DFT results

1. reconstructed fluorinated (010) surface of β-Ga2O3, with F in terminal and bridging sites, following adsorption of 2.9 HF per nm², 1.37 nm² supercell: r²SCAN+rVV10 (remark: a rebuilt layer, which a real surface needn't reach; from a provisional projection) bond-averaged F-Ga ICOHP for added F atoms with Ga coordination number 1 -7.12 eV, mean F-Ga bond order (ICOBI) for added F bonded to 1 Ga 0.64